Compound & Space group & Functional & Result \\
\hline
KBr2Cl & Pnma & r2SCAN+rVV10 & highest zone-centre vibrational wavenumber neglecting the longitudinal-optical shift 266 1/cm; Raman shift of the strongest line from 150 to 450 cm⁻¹ 246 1/cm; absolute Raman efficiency of the dominant line in the 150–450 cm⁻¹ window 1454.2 10⁻⁹ per cm and steradian; total Raman dS/dΩ (non-LO modes, 150–450 cm⁻¹) 3473.4 10⁻⁹ per cm and steradian; fraction of the full spectrum's integrated Raman intensity due to the strongest line from 150 to 450 cm⁻¹ 32 % \\
HgSnCl3 & C2/m & r2SCAN+rVV10 & highest zone-centre vibrational wavenumber neglecting the longitudinal-optical shift 280 1/cm \\
SnCl3 & #159 & r2SCAN+rVV10 & highest zone-centre vibrational wavenumber neglecting the longitudinal-optical shift 328 1/cm; absolute Raman efficiency of the dominant line in the 150–450 cm⁻¹ window 255.1 10⁻⁹ per cm and steradian; total Raman dS/dΩ (non-LO modes, 150–450 cm⁻¹) 683.7 10⁻⁹ per cm and steradian; Raman peak area ratio A(strongest, 150–450 cm⁻¹)/A(total above 50 cm⁻¹) for non-LO modes 23 % \\
CsSnCl3 & R3m & r2SCAN+rVV10 & highest zone-centre vibrational wavenumber neglecting the longitudinal-optical shift 116 1/cm; absolute Raman efficiency of the dominant line in the 150–450 cm⁻¹ window 0.0 10⁻⁹ per cm and steradian; total Raman dS/dΩ (non-LO modes, 150–450 cm⁻¹) 0.0 10⁻⁹ per cm and steradian \\